First-principles data

MgInCH (P4/mmm) / GGA-PBEsol / cell volume per atom 12.6 Å3/atom